DFT results

formula	symmetry	system	theory	remark	mean electron effective mass [m_e]
HfZr2S5Te	#1	-	optPBE-vdW	doubtful	0.61
SrZnO2	#166	-	TASK	-	0.66
Al6AsP5	#8	uniaxially strained by +1% along [001]	r2SCAN	-	0.32
Sr4SiGeO8	Cmmm	-	r2SCAN	-	0.44
C6Cl6	P21/c	-0.5% biaxial strain in the (100) plane	rVV10	-	0.73
Al5Ga3N8	#21	uniaxially strained by -1.5% along [100]	PBEsol	-	0.33
MgIn2SiN4	I-42m	-	MS0	-	0.20
SnPtS4	#156	-	r2SCAN+rVV10	-	0.53
KNbO3	#221	under 8 GPa	LAK	doubtful	0.43
LiZrCoSi	#216	same cell size and shape as LiZrIrSi	HSE06	-	1.08
Sr2CdZnO2Se2	P3m1	on the lattice of Sr2CdZnO2S2	LAK	-	0.27
C12H32N2S9	#5	-	HSE06+D3(BJ)	doubtful	4.13
CsKS	#62	same cell size and shape as RbKS	HSE06	-	0.30
beta-FeSi2	-	-3% equibiaxial strain in (100)	HSE06	doubtful: two programs disagree under PBEsol	4.97
RbCdCl2Br	#123	uniaxially strained by +1% along [001]	r2SCAN+D3(BJ)	-	0.25
Sn4TeS7	#156	biaxially strained by +3% in the (0001) plane, cell otherwise fixed	HISS	-	0.48